Formula & Symmetry & Case & Functional & Remark & Result \\
\hline
Nb4Pt5Ge5 & P1 & neutral O interstitial, 28-atom cell & HSE06 & - & computed largest gap near EF 0.798 eV; computed E_gap (HOMO-LUMO) 0.798 eV \\
monoclinic Cu2AlGaSe2Te2 & C2 & - & HSE06 & - & arithmetic mean of the Voigt and Reuss shear moduli 26.86 GPa; polycrystalline Young's modulus (Hill) 67.27 GPa; ΔH_mix relative to CuAlSeTe (I212121) and CuGaSeTe (I212121) 1.754 meV/atom; isotropic Poisson ratio (VRH) 0.252; polycrystalline P-wave velocity 3.928 km/s; transverse wave speed cT in a polycrystalline solid 2.261 km/s \\
rhombohedral Zr2Nb3Fe intermetallic & R-3m & Mn dopant on a Nb site (MnNb), 1 in every 12 substituted & r2SCAN & - & density of states within about 0.4 eV of the Fermi energy 0.896 states/eV per atom; spin polarisation near the Fermi level 6.23 % \\
Hf2Sn intermetallic & - & film with its surfaces parallel to the (001) planes, ~14 Å thick & r2SCAN & - & vacuum work function 3.9 eV \\
tetragonal scandium zirconium gallium nitride (Sc2ZrGaN) & P4/mmm & neutral Sc self-interstitial (Sc(i)), 40 atoms per supercell & PBEsol & - & density of states within about 0.4 eV of the Fermi energy 0.582 states/eV per atom \\
orthorhombic SrAg2Al2 intermetallic & Cmme & Sn dopant on an Al site (SnAl) (4-fold site), 1 in every 12 substituted & PBEsol & - & density of states within about 0.4 eV of the Fermi energy 0.475 states/eV per atom \\
tetragonal barium platinum silicide (BaPt4Si4) & I4/m & Cs dopant on a Ba site (CsBa), 1 in every 4 substituted & HSE06 & - & density of states within about 0.4 eV of the Fermi energy 0.151 states/eV per atom \\
trigonal Zn3S2Se & P31m & Sb dopant on a Zn site (SbZn) (next to 4 S), 16.7% Sb doping & CAM-B3LYP & doubtful: the cells may differ in a second way, such as a distortion that only some of them made, so their differences needn't come from the stated change & computed largest gap near EF 1.056 eV \\
D022 VPd3 & I4/mmm & Ti dopant on a vanadium site (Ti(V)), 1 in every 8 substituted & r2SCAN & - & energy of substitution -1.5 eV \\
PtSi & - & (101) film, about 8 Å thick & optB86b-vdW & - & computed energy band gap 0.0 eV \\
TiNb2V & F-43m & (110) surface, 4.5 Å film & BEEF-vdW & doubtful: it includes the strain energy of another functional's geometry & E_surf 2.1 J m-2 \\
silver ruthenium bromide (Ag2RuBr6) & - & 2D slab & HSE06 & - & CBM depth below vacuum 6.2 eV \\
NiAs-type aluminum phosphide & P63/mmc & Mg dopant on an Al site (MgAl), 1 in every 18 substituted & r2SCAN & - & energy of substitution 0.2 eV \\
trigonal barium rhodium antimonide (Ba6RhSb2) & P31m & - & vdW-DF-C09 & - & density of states within about 0.4 eV of the Fermi energy 0.784 states/eV per atom \\
tetragonal RuRhNi2 intermetallic & I-4m2 & (100)-oriented surface, film 7.2 angstroms in thickness & HSE06 & doubtful: it includes the strain energy of another functional's geometry & E_surf 2.8 J m-2 \\
ZnReF6 & R-3 & Al substituting for Zn, 1 in 4 & MACE-MPA-0 (machine-learned potential) & - & energy of substitution -2.9 eV \\